Calculated properties

Crystal	Symmetry	Functional	Remark	ΔEf [eV/atom]
HfNb2VC4	P4/mmm	HSE06 hybrid DFT	doubtful: it includes the strain energy of another functional's geometry	-0.65
LuAgO	P4/nmm	BLYP	-	-2.13
Au2TeS	Cmc2_1	vdW-DF3-opt1	doubtful: it includes the strain energy of another functional's geometry	0.07
2H-AuAlO2	P63/mmc	GAM	-	-1.44
Bi2AsP5S12	Pm	MS1	doubtful: it includes the strain energy of another functional's geometry	0.00
ScGa2Zr3N6	C2/m	GGA-PBEsol	-	-1.24
CsCdHgGaSe4	C2	SCAN+rVV10	-	-0.70
Hf4ZnN2S	P-6m2	GGA-PBEsol	-	-1.37
L12 TiPt3	-	MACE-MPA-0 (machine-learned potential)	-	-0.86
AlInSiS	Cc	PET-MAD-S 1.6 (machine-learned potential)	-	-0.34
LaZnSi	I4_1md	HSE06 hybrid DFT	-	-0.70
Hf2ZrSnS8	C2/m	SOGGA	doubtful: it includes the strain energy of another functional's geometry	-1.23
Hg2SnGeAs2P2	C2	PET-MAD-S 1.6 (machine-learned potential)	-	-0.01
MgCaTe2	P4/mmm	r2SCAN-L	-	-1.33
GeSSe	P2_1/c	SCAN	doubtful: it includes the strain energy of another functional's geometry	-0.32
ZrTiAu8	P4/m	GGA-PBEsol	-	-0.40
NbW3TiC5	P3m1	PET-OMat-S (machine-learned potential)	-	-0.19
HfSn3S6Te2	P3m1	rVV10	-	-0.60
RuIn3	P42/mnm	DFT-LDA	doubtful: it includes the strain energy of another functional's geometry	-0.15
BaSr2Zn	P4mm	HSE06 hybrid DFT	doubtful: it includes the strain energy of another functional's geometry	-0.06
Hf2WAl3	R-3m	PET-OMAD-S (machine-learned potential)	-	-0.37
Y3AlO	Pm-3m	DFT-LDA	-	-1.59
Ba6SeSTe4	C2/m	r2SCAN meta-GGA	-	-2.20
MgAs2	I4_122	rMS-RPBEl	-	-0.37
Mo2NiB2	Immm	MACE-MPA-0 (machine-learned potential)	-	-0.48
Hf4AsSnN2	P-6m2	r2SCAN meta-GGA	-	-1.24
In3Ga2P2Sb3	R3m	LAK	doubtful: it includes the strain energy of another functional's geometry	-0.21
Mo2CuRh	I4/mmm	MACE-MPA-0 (machine-learned potential)	-	0.05
Au2In3Sn	R3m	rev-vdW-DF2	doubtful: it includes the strain energy of another functional's geometry	-0.18
HfPt3Zr4N2	Fmmm	MACE-MPA-0 (machine-learned potential)	doubtful: it relaxed to a cell whose proportions differ from the given one's by over 8%	-0.52
NaLiRb2S2	C2	PBEsol+D3(BJ)	doubtful: it includes the strain energy of another functional's geometry	-1.07
RuAu3	Pm-3m	DFT-LDA	-	0.44